Compound; Case; Functional; Remark; Atomic charge of Ga from Bader analysis [e]; Summed ligand Bader charge [e]; Outward displacement of the Ga atom [Å]; Minimum Ga-surface bond length [Å]; Number of surface bonds retained by the Ga atom
GaF₃(011̄2), fivefold site; top Ga atom (originally bonded to 5 F) carrying 1 NMe2 (the surface has 1 F fewer), 2.01 nm² surface cell; r2SCAN+rVV10; "a state may be metastable; a structure isn't fully relaxed; its electronic state is in doubt"; 2.09; -0.37; 0.53; 1.90; 5
F-terminated β-Ga₂O₃(010) (11.6 F/nm²); top Ga atom (originally bonded to 3 F and 2 O) carrying 3 I (the surface has 3 F fewer), 1.37 nm² surface cell; r2SCAN+rVV10; "a state may be metastable; the surface is metastable, as it has a lower form"; 1.42; -0.84; 1.68; 1.88; 2